First-principles data

ordered Hg0.5Zn0.5S0.75Se0.25 (space group P3m1) / WC / V/N: 23.1 Å3/atom